Simulation summary

Ni-terminated δ-Ni2Si(100) with subsurface interstitial F, axis convention b < a < c, 5.7 F atoms per nm² (3 per cell), most weakly bound atom in the most stable subsurface site at 2.15–4.3 Å, other atoms of the layer left on the surface
functional: rev-vdW-DF2
remark: metastable, as a structure with a displaced host atom lies over 1 eV lower
height of F above the clean surface's top atoms: -3.99 Å
distance from F to the nearest Si: 1.77 Å
distance from F to the nearest Ni: 2.05 Å
distance from F to the nearest other F of the layer: 6.40 Å
Bader charge of F: -0.88 e

interstitial F in the subsurface of Si-terminated PtSi(011), axis convention b < a < c, 10.1 F atoms per nm² (8 per cell), most weakly bound atom in the most stable subsurface site at 2.37–4.73 Å, other atoms of the layer left on the surface
functional: rev-vdW-DF2
remark: the layer reconstructs the surface, and other reconstructions may be lower; metastable, as a structure with a displaced host atom lies lower
height of F above the clean surface's top atoms: -5.12 Å
distance from F to the nearest Si: 1.63 Å
distance from F to the nearest other F of the layer: 6.95 Å
Bader charge of F: -0.90 e

F_ad on the (100) face of Ir, 1.7 F/nm², most stable site
functional: rev-vdW-DF2
remark: the real surface reconstructs, unlike this one
height of F above the clean surface's top atoms: 1.63 Å
distance from F to the nearest Ir: 2.14 Å
Bader charge of F: -0.57 e

transition state for F diffusion into Ni/Si-terminated NiSi(111), axes b < a < c, the most weakly bound atom of an adsorbed layer of 5.2 F atoms/nm² (4 per cell), with the others left on the surface, between its most stable site on the surface and that up to 2.15 Å deep
functional: rev-vdW-DF2
remark: a whole plane shifted sideways, so it may depend on the slab's size; the saddle leads to a state with another adatom moved
height of F above the clean surface's top atoms: -0.96 Å
distance from F to the nearest Ni: 1.90 Å
distance from F to the nearest Si: 2.33 Å
distance from F to the nearest other F of the layer: 3.72 Å
Bader charge of F: -0.76 e

transition state for F diffusion into Ru(10-10), F areal density 1.4 × 10¹⁴ cm⁻², lowest-energy subsurface site no deeper than 2.15 Å ↔ lowest-energy site at 2.15–4.3 Å depth
functional: rev-vdW-DF2
height of F above the clean surface's top atoms: -2.89 Å
distance from F to the nearest Ru: 1.96 Å
Bader charge of F: -0.70 e

atomic F adsorbed on tetragonal WSi2(112) with Si termination, 9.7 F/nm² adlayer (8 per cell), weakest-bound atom in its most stable position, in the presence of the other adatoms
functional: rev-vdW-DF2
remark: metastable, as a structure with another adatom moved lies lower
height of F above the clean surface's top atoms: 1.65 Å
distance from F to the nearest Si: 1.63 Å
distance from F to the nearest other F of the layer: 2.51 Å
Bader charge of F: -0.83 e